PET-MAD-S 1.6 (machine-learned potential) run on Ti2MoRu4Ag (space group P4/mmm) finished: bulk modulus = 195 GPa
TM run on TaTiW2 (space group P4/mmm, #123), superlattice period 1 + 1 finished: energy of formation = 0.01 eV per atom
OFR2 run on Au2Al (space group Pnma) finished: density of states within about 0.4 eV of the Fermi level = 0.207 states/eV per atom
DFT-PBEsol run on In4P2AsSb (space group I-4, #82) finished: calculated band gap = 0.00 eV
HISS run on HfFeZn4 (space group F-43m, #216) finished: volume = 14.3 Å³ per atom
DFT-PBEsol run on Rb2CuAuC4 (space group P4/mmm), 1 + 1 superlattice finished: volume = 25.1 Å³ per atom
MACE-MPA-0 (machine-learned potential) run on PtRhCo8 (space group P4/m, #83), superlattice period 1 + 1 finished: bulk modulus = 210 GPa
DFT-r2SCAN run on Ti2Cu3Ag3 (space group Pmm2, #25), superlattice period 1 + 1 finished: mean distance from Ag to its 12 nearest neighbours = 2.772 Å